First-principles data

Task: estimate the RPBE result for a single Pt adatom at an A step (with a square microfacet) of Zr(0001) (remark: the same calculation in r2SCAN+rVV10 missed its lab check on metal adatoms; the slab's magnetism may be an artefact).
Answer: atomic adsorption energy at the ascending step edge, relative to the free atom (negative if bound) -7.118 eV

Task: estimate the r²SCAN+rVV10 result for an isolated Al adatom at the A step of stepped Ir(111) (square microfacet) (remark: this method missed its lab check on metal adatoms).
Answer: atomic adsorption energy at the ascending step edge, relative to the free atom (negative if bound) -6.273 eV

Task: estimate the DFT (PBEsol) result for an isolated Pt adatom at the A step of stepped Au(111) (square microfacet) (remark: the same calculation in r2SCAN+rVV10 missed its lab check on metal adatoms).
Answer: atomic adsorption energy at the ascending step edge, relative to the free atom (negative if bound) -5.407 eV

Task: estimate the r²SCAN+rVV10 result for an isolated Bi adatom at the A step of stepped Ni(111) (square microfacet) (remark: this method missed its lab check on metal adatoms).
Answer: atomic adsorption energy at the ascending step edge, relative to the free atom (negative if bound) -4.471 eV

Task: estimate the RPBE result for an isolated Mg adatom at a close-packed step edge of Ag(100) (remark: the same calculation in r2SCAN+rVV10 missed its lab check on metal adatoms).
Answer: atomic adsorption energy at the ascending step edge, relative to the free atom (negative if bound) -1.400 eV

Task: estimate the RPBE result for an isolated Ir adatom at a close-packed step edge of Al(100) (remark: the same calculation in r2SCAN+rVV10 missed its lab check on metal adatoms; the adatom is metastable, as it's lower once it enters or rearranges the surface).
Answer: atomic adsorption energy at the ascending step edge, relative to the free atom (negative if bound) -7.557 eV